Calculated properties

| Compound | Space group | System | Method | Remark | Result |
|---|---|---|---|---|---|
| Ir(111)-(2×2)-O (θ = 1/4, fcc sites) | - | Cl atom (bonded to S; one of 2 alike) of intact adsorbed SOCl2, coverage 0.98 per nm² | r2SCAN on r2SCAN+rVV10 geometries | at best metastable, as a reacted form is lower | Bader charge of Cl (ground state) -0.24 e; Bader charge of Cl (with the core hole, counting its charge) 0.12 e; adsorbate's gain of Bader electrons with the core hole (which overstates the charge transfer) 0.77 |
| bare Si(100), with buckled dimers (p(2×2)) | - | Cl atom (bonded to Mo, and to Si of the surface; one of 4 alike) of intact adsorbed MoCl5, coverage 0.85 per nm² | r2SCAN on r2SCAN+rVV10 geometries | may be in another magnetic state; at best metastable, as a reacted form is lower; less sure, as electrons probably drifted into a level that the hole pulls down | Bader charge of Cl (with the core hole, counting its charge) -0.06 e; adsorbate's gain of Bader electrons with the core hole (which overstates the charge transfer) 0.52 |
| titanium | No. 194 | Cl trapped at a vacancy, Cl next to 5 Ti | r2SCAN | - | Bader charge of Cl -1.12 e; Bader volume of Cl 19.3 Å³ |
| clean GaN(10-10) slab | - | Cl atom (bonded to Si, and to Ga of the surface; Cl-Si 2.13 Å, Cl-surface Ga 2.53 Å; one of 2 alike) of intact adsorbed Si2Cl6, coverage 1.01 per nm² | r2SCAN on r2SCAN+rVV10 geometries | partly dissociated, with a bond stretched by over 18%; at best metastable, as a reacted form is lower | Bader charge of Cl (ground state) -0.70 e; Bader charge of Cl (with the core hole, counting its charge) -0.03 e; adsorbate's gain of Bader electrons with the core hole (which overstates the charge transfer) 0.19 |
| Cl:Si0.5Ge0.5(100)-(2×1) with both atoms of every dimer singly Cl-terminated | - | Cl atom (in Cl2MoO2; bonded to Mo; one of 2 alike) of reacted MoO2Cl2 (turned into Cl3MoO2 (with Cl from the slab, on Si)), coverage 0.82 per nm² | r2SCAN on r2SCAN+rVV10 geometries | one random arrangement of the alloy; other products may be lower | Bader charge of Cl (ground state) -0.44 e; range of the initial-state Cl 2p3/2 shifts over the like atoms (highest less lowest) 0.31 eV |
| pristine bixbyite-type In2O3(111) | - | Cl atom (bonded to Mo) of intact adsorbed MoO2Cl2, coverage 0.56 per nm² | r2SCAN on r2SCAN+rVV10 geometries | at best metastable, as a reacted form is lower | Bader charge of Cl (ground state) -0.48 e |
| amorphous SiO2 surface with OH at an areal density of 4.1 nm⁻² | - | Cl atom (in Cl2Sn; bonded to Sn; one of 2 alike) of the adsorbed product of the step O-H* + O-SnCl3* → (O)2SnCl2* + HCl (earlier: SnCl4 binds at O-H and loses Cl as HCl), coverage 0.69 per nm² | r2SCAN on r2SCAN+rVV10 geometries | one small patch, and a learned potential made the glass; the surface is metastable, as it has a lower form; the product may have lower forms | Bader charge of Cl (ground state) -0.49 e; Bader charge of Cl (with the core hole, counting its charge) 0.15 e; adsorbate's gain of Bader electrons with the core hole (which overstates the charge transfer) 0.21 |